Formula  Space group  Theory  Remark  Result
hP12-tungsten diboride  -  r²SCAN  -  highest phonon frequency 935 cm-1; mean phonon frequency 480 cm-1; Debye temperature of the mean phonon frequency 921 K; widest phonon gap 184 cm-1; zero point energy 89.3 meV/atom; isochoric specific heat at 298 K 0.234 J/(g K)
Cs(NH3)NH2  Pnma  r²SCAN  -  highest phonon frequency 3510 cm-1; mean phonon frequency 1117 cm-1; Debye temperature of the mean phonon frequency 2142 K; widest phonon gap 1369 cm-1; zero point energy 207.7 meV/atom; isochoric specific heat at 298 K 0.636 J/(g K)
PbTaF7  P21/m  r²SCAN  -  highest phonon frequency 661 cm-1; highest longitudinal phonon frequency at gamma 661 cm-1; mean phonon frequency 271 cm-1; Debye temperature of the mean phonon frequency 519 K; widest phonon gap 62 cm-1; zero point energy 50.3 meV/atom
Tl2AlF5  Cmcm  r²SCAN  has imaginary modes  highest phonon frequency 653 cm-1; highest longitudinal phonon frequency at gamma 653 cm-1
HfVF₆  Fm3̄m, No. 225  r2SCAN+U  has imaginary modes  highest phonon frequency 661 cm-1
Nb4Co4Si7  I4/mmm  r²SCAN  -  highest phonon frequency 470 cm-1; mean phonon frequency 270 cm-1; Debye temperature of the mean phonon frequency 517 K; widest phonon gap 0 cm-1; zero point energy 50.1 meV/atom; isochoric specific heat at 298 K 0.400 J/(g K)
C7H3N2NaO6  P3121  r2SCAN+rVV10  -  highest phonon frequency 3247 cm-1; mean phonon frequency 846 cm-1; Debye temperature of the mean phonon frequency 1623 K; widest phonon gap 1545 cm-1; zero point energy 157.4 meV/atom; isochoric specific heat at 298 K 0.965 J/(g K)
SrSe2O5  P-1  r²SCAN  -  highest phonon frequency 908 cm-1; highest longitudinal phonon frequency at gamma 908 cm-1; mean phonon frequency 335 cm-1; Debye temperature of the mean phonon frequency 642 K; widest phonon gap 160 cm-1; zero point energy 62.3 meV/atom
Na₂Ni₃(PO₄)₂(OH)₂  C2/m, No. 12  r2SCAN+U  -  highest phonon frequency 3550 cm-1; highest longitudinal phonon frequency at gamma 3549 cm-1; mean phonon frequency 560 cm-1; Debye temperature of the mean phonon frequency 1074 K; widest phonon gap 2332 cm-1; zero point energy 104.1 meV/atom
LaAs2P  Pm  r²SCAN  may be too low, without LO-TO splitting  highest phonon frequency 363 cm-1
AlPS₄ (aluminum thiophosphate)  P4̄2c, No. 112  r2SCAN+rVV10  -  highest phonon frequency 599 cm-1; highest longitudinal phonon frequency at gamma 599 cm-1; mean phonon frequency 291 cm-1; Debye temperature of the mean phonon frequency 558 K; widest phonon gap 26 cm-1; zero point energy 54.1 meV/atom
MgMn₅Se₆  C2/m, No. 12  r²SCAN  -  highest phonon frequency 259 cm-1; highest longitudinal phonon frequency at gamma 257 cm-1; mean phonon frequency 133 cm-1; Debye temperature of the mean phonon frequency 255 K; widest phonon gap 0 cm-1; zero point energy 24.7 meV/atom
AlNbO4  C2/m  r²SCAN  -  highest phonon frequency 1041 cm-1; highest longitudinal phonon frequency at gamma 1041 cm-1; mean phonon frequency 430 cm-1; Debye temperature of the mean phonon frequency 825 K; widest phonon gap 12 cm-1; zero point energy 80.0 meV/atom
Sr₃CrN₃  P6₃/m, No. 176  r²SCAN  may be too low, without LO-TO splitting  highest phonon frequency 851 cm-1
CaLa2F8  C2/m  r²SCAN  -  highest phonon frequency 481 cm-1; highest longitudinal phonon frequency at gamma 481 cm-1; mean phonon frequency 236 cm-1; Debye temperature of the mean phonon frequency 452 K; widest phonon gap 17 cm-1; zero point energy 43.9 meV/atom
Ti₇TaN₈  Fm3̄m, No. 225  r²SCAN  -  highest phonon frequency 628 cm-1; mean phonon frequency 378 cm-1; Debye temperature of the mean phonon frequency 726 K; widest phonon gap 215 cm-1; zero point energy 70.4 meV/atom; isochoric specific heat at 298 K 0.474 J/(g K)
Cs₃InS₃  C2/m, No. 12  r2SCAN+rVV10  -  highest phonon frequency 347 cm-1; highest longitudinal phonon frequency at gamma 347 cm-1; mean phonon frequency 123 cm-1; Debye temperature of the mean phonon frequency 237 K; widest phonon gap 55 cm-1; zero point energy 23.0 meV/atom
HfZr₂Ni₄Sb₄  I4̄2m, No. 121  r²SCAN  -  highest phonon frequency 255 cm-1; highest longitudinal phonon frequency at gamma 255 cm-1; mean phonon frequency 170 cm-1; Debye temperature of the mean phonon frequency 326 K; widest phonon gap 0 cm-1; zero point energy 31.6 meV/atom
Sr(OH)2  Pnma  r²SCAN  -  highest phonon frequency 3784 cm-1; mean phonon frequency 802 cm-1; Debye temperature of the mean phonon frequency 1538 K; widest phonon gap 2576 cm-1; zero point energy 149.1 meV/atom; isochoric specific heat at 298 K 0.681 J/(g K)
TiMnCoSn  F4̄3m, No. 216  r²SCAN  -  highest phonon frequency 245 cm-1; mean phonon frequency 158 cm-1; Debye temperature of the mean phonon frequency 303 K; widest phonon gap 11 cm-1; zero point energy 29.4 meV/atom; isochoric specific heat at 298 K 0.337 J/(g K)
Ag₆HfF₁₂  R3̄, No. 148  r²SCAN  may be too low, without LO-TO splitting  highest phonon frequency 591 cm-1
KNO2  P21/c  r²SCAN  -  highest phonon frequency 1360 cm-1; mean phonon frequency 379 cm-1; Debye temperature of the mean phonon frequency 726 K; widest phonon gap 595 cm-1; zero point energy 70.4 meV/atom; isochoric specific heat at 298 K 0.895 J/(g K)
CsCl-type LiAg  Pm3̄m, No. 221  r²SCAN  -  highest phonon frequency 374 cm-1; mean phonon frequency 200 cm-1; Debye temperature of the mean phonon frequency 383 K; widest phonon gap 187 cm-1; zero point energy 37.1 meV/atom; isochoric specific heat at 298 K 0.391 J/(g K)
AgGa₃As₂Se₂  P4̄m2, No. 115  r²SCAN  -  highest phonon frequency 286 cm-1; highest longitudinal phonon frequency at gamma 285 cm-1; mean phonon frequency 159 cm-1; Debye temperature of the mean phonon frequency 304 K; widest phonon gap 0 cm-1; zero point energy 29.5 meV/atom